Simulation summary

At the HSE06, with r²SCAN's spin-orbit correction level, CdZn(CN2)2 in I212121 (wavelength: 248, thickness: 2000, diameter: 50, bias: 3, gap: HSE06, bands: semilocal) shows a calculated photodiode Eg of 4.11 eV.

At the HSE06 level, ScHTe in P-6m2 shows a calculated min. direct gap of 1.19 eV.

At the r²SCAN level, NbW2GeSi5 in I4mm shows an E_form of -0.30 eV/atom.

According to Boltzmann equation in PET-MAD, on a structure that the potential relaxed and DFT didn't, BaPtO3 in Cmcm (temperature: 300) has an average lattice thermal conductivity at room temperature from the Boltzmann transport equation with a machine-learned potential of 22.12 W/m-K, a maximum directional lattice thermal conductivity κ_lat at room temperature (BTE with MLIP force constants) of 36.19 W/m-K, a lowest directional lattice thermal conductivity at room temperature from the Boltzmann transport equation with a machine-learning interatomic potential of 11.51 W/m-K, a κL,max/κL,min at room temperature (MLIP, BTE) of 3.14, an average lattice thermal conductivity without isotope scattering at room temperature from the Boltzmann transport equation with a machine-learned interatomic potential of 22.41 W/m-K and a mean frequency-normalised phonon linewidth at room temperature from MLIP-based Boltzmann transport of 1.66 %.

At the HSE06 level, NaAlTe2 in C2/c shows a calculated band gap of 2.45 eV.

According to HSE06, cobalt arsenide sulfide (CoAsS) in Pmn21 has a calculated band gap of 0.81 eV. In experiments on CoAsS (cobaltite, Pca21), the band gap is 0.5 eV.

At the HSE06 level, ceria (ceric oxide) shows a calculated band gap of 3.63 eV. Experimentally, it has a band gap of 3.19 eV.

At the r²SCAN level, Nb15Si4N21 in P-6m2 shows a total magnetic moment per atom of 0.01 μ_B/atom.